{"compound": "Rh(CH2CHCHCH2)Cp adsorbed on Rh(211) precovered with 1.7 (Cp) per nm²", "system": "1.78 nm² cell", "method": "r2SCAN+rVV10//rev-vdW-DF2", "remark": "the same calculation in rev-vdW-DF2 missed its lab check on clean surfaces; the search may have missed a lower arrangement of the layer; the slab's lower magnetic state isn't used", "formation energy (against Rh(CH2CHCHCH2)Cp(g)) [eV]": -3.33, "change in adsorption energy relative to the clean surface (positive = weaker binding) [eV]": 1.05}
{"compound": "CH3C(O)CHC(CH2)O adsorbed on Al-terminated Ni2Al3(10-11)", "method": "r2SCAN+rVV10//rev-vdW-DF2", "remark": "the same calculation in rev-vdW-DF2 missed its lab check", "E_f [CH4(g)/H2O(g)/H2(g) reference] [eV]": 2.32}
{"compound": "O_i near the a-La2O3/a-SiO2 interface", "system": "1.8 Å into the amorphous La2O3 from interface 1, bonded to 4 La at charge +2, bonded to 4 La at charge -2, Fermi level at the VBM of amorphous La2O3, against O2 molecules", "method": "HSE", "remark": "one site in one model; includes a wider rearrangement of the stack; the defect moves or rebonds away from this site; not converged with the cell's size; not checked against measurements", "ΔEf, charge state -1 [eV]": 2.07, "ΔEf, charge state -2 [eV]": 3.19}
{"compound": "atomic H adsorbed on Ru(10-15) precovered with 2.4 Me-amd per nm²", "system": "1.69 nm² cell, Me-amd: N,N'-dimethylacetamidinate", "method": "rev-vdW-DF2", "remark": "this method missed its lab check on clean surfaces", "formation energy relative to H2(g) [eV]": -0.59}
{"compound": "CH3CH(CH3)NCHCH on the Ni/Si-terminated NiSi(010) surface (b < a < c setting)", "method": "optB88-vdW//rev-vdW-DF2", "remark": "the same calculation in rev-vdW-DF2 missed its lab check", "E_f [CH4(g)/NH3(g)/H2(g) reference] [eV]": 3.07}
{"compound": "H interstitial near the Al2O3/Al0.25Ga0.75N(0001) interface", "system": "4.6 Å into the amorphous Al2O3 from interface 2, the N face, (000-1), of Al0.25Ga0.75N against Al2O3, bonded to 1 O at charge +1, bonded to 2 Al at charge -1, Fermi level at the VBM of Al0.25Ga0.75N, against H2 molecules", "method": "HISS", "remark": "one site in one model; its depth differs with its charge; not checked against measurements", "ΔEf, charge state +1 [eV]": -2.95}
{"compound": "Al(hfac)Cl adsorbed on Al/Cu-terminated θ-CuAl2(101)", "system": "hfac: hexafluoroacetylacetonate", "method": "rev-vdW-DF2", "remark": "this method missed its lab check", "ΔE_form vs. solid Al and gaseous HCl, H2O, CH4, HF, H2 [eV]": 5.17}
{"compound": "O vacancy near the interface of HfO2 on SiO2 on Si(001)", "system": "4.6 Å into the amorphous HfO2 from interface 3, the second interface of SiO2 with HfO2, at a site bonded to 3 Hf, Fermi level at the VBM of Si, against O2 molecules", "method": "HSE", "remark": "one site in one model; includes a wider rearrangement of the stack; not converged with the cell's size; a lower structure may be missing; not checked against measurements", "ΔEf, charge state +2 [eV]": 4.87}
{"compound": "SiBr2N(CH3)2 on (110)-oriented tetragonal MoSi2 with a mixed Mo/Si terminating layer", "method": "rev-vdW-DF2", "remark": "this method missed its lab check; some starts fell apart, so it may be short-lived", "formation energy relative to CH4(g), NH3(g), SiH4(g), HBr(g) and H2(g) [eV]": -2.04}
{"compound": "O interstitial near the SiO2–Si(110) interface", "system": "0.5 Å into the Si from interface 2, bonded to 2 Si at charge 0, Fermi level at the VBM of Si, against O2 molecules", "method": "HISS", "remark": "one site in one model; not checked against measurements", "ΔEf, charge state 0 [eV]": -3.46}
{"compound": "CH3O on the (110) surface of molybdenum precovered with 8.0 oxygen atoms per nm²", "system": "1.12 nm² cell", "method": "rev-vdW-DF2", "remark": "this method missed its lab check on clean surfaces", "E_f [CH4(g)/H2O(g)/H2(g) reference] [eV]": -0.55, "change in adsorption energy relative to the clean surface (positive = weaker binding) [eV]": -0.01}
{"compound": "cyclo[CH2CH2CH2CH2CH] on Al/Cu-terminated (001)-oriented η2-CuAl (axes chosen so that b < c < a)", "method": "optB88-vdW//rev-vdW-DF2", "remark": "the same calculation in rev-vdW-DF2 missed its lab check", "formation energy referenced to gas-phase CH4 and H2 [eV]": 3.05}
{"compound": "adsorbate cyclo[CCCHCHCH] on a CoSi2(110) slab with Co and Si both in the terminating layer", "method": "r2SCAN+rVV10//rev-vdW-DF2", "remark": "the same calculation in rev-vdW-DF2 missed its lab check; the surface itself rearranges", "formation energy referenced to gas-phase CH4 and H2 [eV]": 6.07}
{"compound": "near-interface W vacancy in the amorphous HfO2/monolayer WSe2 stack", "system": "3.2 Å into the monolayer WSe2 from interface 2, at a site bonded to 6 Se, Fermi level at the VBM of monolayer WSe2, against bcc W", "method": "HISS", "remark": "one site in one model; the carrier is trapped on other atoms nearby; not converged with the cell's size; a hybrid's energy for a metal is a doubtful reference; not checked against measurements", "ΔEf, charge state -3 [eV]": 7.84, "ΔEf, charge state -4 [eV]": 9.32}
{"compound": "Zr(MeCp)2(CH3) adsorbed on Al-terminated D023-ZrAl3(110)", "method": "r2SCAN+rVV10//rev-vdW-DF2", "remark": "the same calculation in rev-vdW-DF2 missed its lab check; some starts fell apart, so it may be short-lived", "formation energy (reference species: Zr(s), CH4(g), H2(g)) [eV]": 11.31}
{"compound": "O_i near the a-HfO2/a-In2O3 interface", "system": "2.4 Å into the amorphous HfO2 from interface 1, bonded to 1 Hf + 2 O at charge +2, bonded to 2 Hf + 2 In at charge -2, Fermi level at the VBM of amorphous In2O3, against O2 molecules", "method": "HISS", "remark": "one site in one model; the defect moves or rebonds away from this site; not checked against measurements", "ΔEf, charge state +1 [eV]": -0.82, "ΔEf, charge state 0 [eV]": 0.27, "ΔEf, charge state -1 [eV]": 2.91, "ΔEf, charge state -2 [eV]": 4.25}
{"compound": "O vacancy near the a-Al2O3/SnO(001) interface", "system": "2.6 Å into the amorphous Al2O3 from interface 2, at a site bonded to 3 Al, Fermi level at the VBM of SnO, against O2 molecules", "method": "HISS", "remark": "one site in one model; not checked against measurements", "ΔEf, charge state +1 [eV]": 6.48, "ΔEf, charge state 0 [eV]": 6.42}
{"compound": "SiCl* on Mo3Si(110) (Si-terminated) with 8.9 C per nm² pre-adsorbed", "system": "1.35 nm² cell", "method": "r2SCAN+rVV10//rev-vdW-DF2", "remark": "the same calculation in rev-vdW-DF2 missed its lab check on clean surfaces; the surface itself rearranges; the layer rearranges into a higher form than its reference, and a lower one may exist; may include a further rebuilding of the surface", "E_f [SiH4(g)/HCl(g)/H2(g) reference] [eV]": -0.82}
{"compound": "CCCHCC adsorbed on Al/Co-terminated CoAl(110) precovered with 3.3 I per nm²", "system": "0.91 nm² cell", "method": "optB88-vdW//rev-vdW-DF2", "remark": "the same calculation in rev-vdW-DF2 missed its lab check on clean surfaces", "formation energy referenced to gas-phase CH4 and H2 [eV]": 7.84, "change in adsorption energy relative to the clean surface (positive = weaker binding) [eV]": 0.79}
{"compound": "Ti(cyclo[CCHCHCHCH]) adsorbed on Al-terminated γ-TiAl(110) precovered with 15.3 Al per nm²", "system": "1.37 nm² cell", "method": "rev-vdW-DF2", "remark": "this method missed its lab check on clean surfaces; the surface itself rearranges; the layer rearranges into a higher form than its reference, and a lower one may exist", "formation energy (reference species: Ti(s), CH4(g), H2(g)) [eV]": 3.85, "change in adsorption energy relative to the clean surface (positive = weaker binding) [eV]": -0.78}
{"compound": "interstitial O in amorphous In-Ga oxide (In:Ga = 3:1)", "system": "at a site where it rests at charge 0 as a peroxide ion, with O bonded to In at 2.18 Å, In at 2.20 Å, In at 2.37 Å, and O bonded to Ga at 2.14 Å, In at 2.19 Å, Fermi level at the conduction band minimum, against ½O2", "method": "HSE", "remark": "a learned potential made the glass; not checked against measurements, and a related check on crystals missed; one site in one model", "ΔEf (charge -2) [eV]": 0.02}
{"compound": "Ru(acac)(CO)2 adsorbed on Al/Ru-terminated RuAl(110)", "system": "acac: acetylacetonate", "method": "RPBE//rev-vdW-DF2", "remark": "the same calculation in rev-vdW-DF2 missed its lab check", "ΔEf [Ru(s), CH4(g), H2O(g), H2(g) reference] [eV]": 9.34}
{"compound": "CCHCO adsorbed on Ir(100)", "method": "rev-vdW-DF2", "remark": "this method missed its lab check", "E_f [CH4(g)/H2O(g)/H2(g) reference] [eV]": 3.40}
{"compound": "an N vacancy near the interface of pseudomorphic Al0.5Ga0.5N on GaN(0001)", "system": "6.1 Å into the Al0.5Ga0.5N from interface 1, the Ga face, (0001), of GaN against Al0.5Ga0.5N, at a site bonded to 2 Al + 2 Ga, Fermi level at the VBM of GaN, against N2 molecules", "method": "HISS", "remark": "one site in one model; not checked against measurements", "ΔEf, charge state +3 [eV]": -0.26, "ΔEf, charge state +2 [eV]": 0.75, "ΔEf, charge state +1 [eV]": 1.73, "ΔEf, charge state 0 [eV]": 5.53, "ΔEf, charge state -1 [eV]": 9.64}